Calculated properties

O trapped at a vacancy of Ti in TiAl3 (space group I4/mmm) (O next to 3 Al and 1 Ti, including the vacancy's formation, O taken from H2O with release of H2, removed Ti referred to the pure element) was studied in RPBE on rescaled r2SCAN geometries (remark: not checked against measurements), where its solution energy without ZPE correction equals 2.04 eV and its solution energy including r2SCAN zero-point energy equals 1.82 eV. Si–N bond cleavage by aqueous OH⁻ in the silicon nitride cluster model Si(NH2)F2-N(SiH3)2 (1 M etchant, 3 more waters treated explicitly, associative channel) was studied in LC-ωPBE-D3(BJ)/SMD//B3LYP-D4 (remark: this method missed its lab check; ωB97M-V's Si-N barriers are far below those from measured etch rates), where its largest free energy barrier at 25 °C measured from the reactants or any preceding minimum equals 63.6 kJ/mol and its log10 of the Eyring rate constant per bond (s⁻¹) at 25 °C and 1 M etchant equals 1.7. an isolated Zn⁰–I⁰ atom pair (lowest state found, referenced to the free atoms) was studied in scalar-relativistic MP2 (remark: not checked against measurements), where its V(r = 1.3 Å) equals 43.72 eV, its V(r = 1.4 Å) equals 28.22 eV, its V(r = 1.5 Å) equals 17.99 eV, its V(r = 1.6 Å) equals 11.16 eV, its V(r = 1.8 Å) equals 3.508 eV and its V(r = 2 Å) equals 0.177 eV. thermal ALD of Ni2Si on Ni-terminated δ-Ni2Si(100) (axes b < a < c) from Ni(Me-amd)2, then SiH2I2 (doses: 10 Pa for 2 s then 100 Pa for 10 s, with 5 s purges, Me-amd: N,N'-dimethylacetamidinate) was studied in a mean-field microkinetic model on RPBE//rev-vdW-DF2 (worse than guessing on published processes) (remark: this model missed its lab check; growth from the precursor alone may be false; the precursor already loosens a ligand as it lands; the model has no sink for the precursor's carbon, so any that stays limits growth; some by-products' volatility is assumed; saturation is unsure, as dense layers rebuild the surface; unlimited, CVD-like growth from an endless supply of gas, off the film's composition), where its net Ni growth per cycle at 400 °C equals 130000 atoms/nm² and its net Si growth per cycle at 400 °C equals 1500 atoms/nm². Within r2SCAN on r2SCAN+rVV10 geometries, a C atom (in C5H9N2, which has no bond to the surface; bonded to H and 2 N) of reacted 1,3-dimethylimidazol-2-ylidene (turned into C5H9N2 (with H from the slab, with no bond to the surface)) on OH- and H-passivated Si(100)-2×1 (one of each per dimer, OH lining one side of the row and H the other) (areal coverage of 0.85 per square nanometer) (remark: other products may be lower; less sure, as electrons probably drifted into a level that the hole pulls down) is found to have a net Bader charge of the core-ionized carbon atom, core-hole charge included of -0.16 e and an increase in the adsorbate's Bader electron population with the core hole (an overestimate of the charge transfer) of 0.13. Within ωB97M-V/SMD//B3LYP-D4 with no outer waters, C3H5O3⁻ binding to [In(H2O)6]³⁺ in water to give [In(C3H5O3)(H2O)4]²⁺ with release of 2 H2O (ligand, in any protonation state: L-lactate) (remark: this method missed its lab check; the method's mean absolute error on like measurements is 8.1 log units) is found to have a log10 of the association constant at 25 °C of 9.7 and a ΔrG° at 25 °C of -55.6 kJ/mol. The reaction N-H* + HfCp2Me2 → N-Hf(C5H5)2Me* + CH4 (HfCp2Me2 = bis(cyclopentadienyl)dimethylhafnium) at a full inhibitor layer of acetic acid (bound by AcOH + NH2* → C2H3O2* + NH3; 4.3 per nm²) on a-Si3N4 slab terminated by NH2 (4.3 nm⁻²) and NH (4.3 nm⁻²) (surface cell area 1.16 nm²) was studied in rev-vdW-DF2//r2SCAN+rVV10 (remark: not checked against measurements; its edge-sharing tetrahedra may be unusually reactive; one patch of a glass that a learned potential made; the slab has a lower form), where its reaction energy from the separated reactants to the adsorbed products equals 0.98 eV and its reaction energy from the separated reactants to the separated products equals -0.26 eV. the aqueous equilibrium [MoO2(C2H4NO2)(OH)(H2O)] ⇌ [MoO3(C2H4NO2)(H2O)]⁻ + H⁺ (ligand, in any protonation state: glycinate) was studied in ωB97M-V/SMD//B3LYP-D4 with no outer waters and a literature proton hydration energy (remark: this method missed its lab check; the method's mean absolute error on like measurements is 4.1 log units), where its acid dissociation exponent at 25 °C equals 2.4 and its ΔrG° at 25 °C equals 13.9 kJ/mol. As_i in polar orthorhombic hafnium(IV) oxide (space group Pca21) was studied in r2SCAN with HSE06 band edges (remark: a lower state may be missing; the host's gap may be too narrow), where its ε(-/+) − Ev equals 3.62 eV and its Ec − ε(-/+) equals 2.47 eV. A surface Mo atom (bonded to O and 10 Mo, and to N of the adsorbate; 1.0 Å below the adsorbate-free surface's top heavy atom) beside intact adsorbed NH3 on 0.5 ML O(3-fold hollow)/Mo(110)-(2×1) (areal coverage of 0.89 per square nanometer) was studied in RPBE ΔSCF on r2SCAN+rVV10 geometries, where its Mo 3d5/2 core-level binding energy (CLBE, Fermi-level reference, aligned to one measured peak) equals 228.08 eV and its Mo 3d5/2 binding energy shift relative to the substrate peak equals 0.18 eV. the gas-phase reaction SiMe3(OEt) + HF → SiMe3F + EtOH was studied in transition-state theory on CCSD(T)//PBE0-D3(BJ) (remark: not checked against measurements; the barrier from the reactants' complex may be much higher), where its decadic logarithm of the rate per molecule (s⁻¹) at T = 200 °C with 100 Pa of the co-reactant equals -6.3, its decadic logarithm of the rate per molecule (s⁻¹) at T = 300 °C with 100 Pa of the co-reactant equals -4.8 and its decadic logarithm of the rate per molecule (s⁻¹) at T = 400 °C with 100 Pa of the co-reactant equals -3.8. polar Pca2₁ HfO2 containing In on 6.25% of cation sites together with compensating O-site vacancies on 1.56% of O sites ((111) layer strained biaxially by -2%, random alloy modelled by a single Hf30In2O63 SQS, no domain walls, long axis as 1 and polarization direction as 3, fluorite taken as the nonpolar reference) was studied in r2SCAN+rVV10 (remark: not checked against measurements), where its C11 equals 434 GPa, its C22 equals 420 GPa, its C33 equals 416 GPa, its C23 equals 147 GPa, its C13 equals 143 GPa and its C12 equals 182 GPa. Within harmonic transition-state theory on rev-vdW-DF2, the reaction CH3* → CH2* + H* on N/Ti-terminated TiN(100) (remark: this method missed its lab check on barriers; a much lower path may exist) is found to have a lg(k_fwd/s⁻¹) at 200 °C of -9.0, a lg(k_fwd/s⁻¹) at 300 °C of -5.3, a lg(k_fwd/s⁻¹) at 400 °C of -2.8 and a log10 of the reverse rate coefficient in s⁻¹ per surface site at 300 °C, for unit coverages of the reacting species of 8.1. Within PBEsol ΔSCF on r2SCAN+rVV10 geometries, a C atom (bonded to H, 2 C and Co; one of 5 alike) of intact adsorbed CoCp(CO)2 on amorphous Al2O3 with 7.2 OH per nm² (coverage 0.90 per nm²) (remark: not checked against measurements; one small patch, and a learned potential made the glass; the surface is metastable, as it has a lower form) is found to have a core-level C 1s binding-energy shift (relative to C bonded to H, 2 C and Co in gaseous CoCp(CO)2) of -0.29 eV. Se_O in monoclinic zirconium(IV) oxide (space group P21/c) (most stable geometry for each charge state) was studied in DD-r2SCAN (remark: not checked against measurements), where its defect relaxation volume for q = 0 equals 3.9 Å^3, its strain derivative of the formation energy in charge state 0 under tensile biaxial strain in the (001) plane equals -349 meV/% and its ∂E_form/∂ε for [100] uniaxial loading with free lateral relaxation, tensile strain positive, charge 0 equals -7 meV/%. Within ωB97M-V//r2SCAN+rVV10, the GaN(10-10) surface bearing one NH2 per topmost Ga and one H per topmost N plus adsorbed atomic chlorine (surface concentration 1.01E14 cm-2) (remark: not checked against measurements) is found to have an adsorption energy E_ads (negative = exothermic) of -1.13 eV and an adsorption energy using one-half the total energy of free Cl2 as the zero of 0.12 eV. W on Mo's site beside a vacancy of Te in free-standing monolayer 2H-MoTe2 was studied in HSE06 (remark: may be a broken-symmetry spin state; such sites, shapes and spins missed their lab check), where its total spin magnetisation (q = +1) equals 3 μB. A Ga atom (bonded to 4 O; 3.66 Å from the defect) at interstitial H (charge -1; as H on metal; nearest metals Zn at 1.6 Å, Ga at 2.2 Å, Ga at 2.4 Å, Ga at 2.9 Å and Ga at 3.0 Å) in amorphous Ga-Zn oxide (Ga:Zn = 1:1) was studied in r2SCAN (remark: such values missed their lab check; a learned potential made the glass; usually not the lowest form at this charge), where its ⁷¹Ga C_Q equals -20.5 MHz and its ηQ equals 0.23. germanium (space group Fd-3m) with a substitutional gallium concentration of 1.4×10²¹ atoms/cm³ (3.12 at.%) (periodic dopants in charge state q = 0, undoped lattice parameters from r2SCAN, w/o SOC, CB edge taken as Ec(L)) was studied in HSE06 on r2SCAN geometries (remark: this method missed its lab check; the band edge that is followed isn't the host's outermost in this method), where its computed doping-induced band gap change between the host-like band edges equals -0.051 eV. wurtzite BeO with Zn on 33.3% of the cation sites (stress-free, one quasi-random Be32Zn16O48 cell) was studied in LDA (remark: not checked against measurements), where its a lattice parameter equals 2.839 angstrom and its cell parameter c equals 4.612 angstrom. tantalum on the Al sublattice at the Σ5 (210)[001] symmetric tilt grain boundary in L1₂-ordered Al3Sc (GB solute coverage = 0.89 atoms nm⁻²) was studied in LAK + Landauer transport (remark: the same calculation in r2SCAN missed its lab check on pure metals' clean boundaries; may not be converged), where its additional specific resistance due to the solute equals 0.59 fΩ m², its area-specific resistance equals 2.15 fΩ m², its mean electron reflection probability equals 55.3 % and its Landauer G/A equals 0.2570 ×10¹⁵ S/m². Within LAK on r2SCAN geometries, SiGe:Al (F-43m, N_Al = 8.7×10²⁰ cm⁻³, 3.7% of Si sites) (ordered alloy phase, periodic dopants in the neutral charge state, undoped r2SCAN lattice vectors, spin-orbit effects omitted) (remark: the same calculation in HSE06 missed its lab check) is found to have a hole optical mass of 0.350 m₀ and a ħω_p of 1.85 eV. Within RPBE//r2SCAN+rVV10, the etch step *WF2 + *F → WF3(g) (the W is an adatom, and takes F from the terrace) on W(110) with 3.5 F per nm² on its terrace (1.13 nm² cell) (remark: not checked against measurements; a higher saddle may lie on the way; a lower path may exist; the open-shell product is less sure) is found to have an effective barrier including desorption, defined as the largest rise from any state to a later state of 4.00 eV. The etch step (*O)SiF3 + HF(g) + NH3(g) → *OH + NH3(g) + SiF4(g) (HF breaking the last Si-O back bond, with NH3 as the proton's relay; once the site has reacted with 1 HF) on amorphous SiO2 with 4.1 F per nm² (at the Si that starts bonded to F at 1.56, F at 1.57, F at 1.57 and O at 1.61 Å, whose 1.61 Å bond breaks, 1.45 nm² cell) was studied in HSE06-D3(BJ)//r2SCAN+rVV10 (remark: not checked against measurements; one patch of a glass that a learned potential made; one site of one small amorphous model; the surface is metastable, as it has a lower form), where its reaction energy from separated reactants to separated products equals -0.18 eV, its ΔEr for the most favorable site identified (isolated reactants → isolated products) equals -0.23 eV, its reaction energy from separated reactants to adsorbed products equals -1.27 eV and its E(both gaseous products desorbed) − E(both adsorbed) equals 1.09 eV.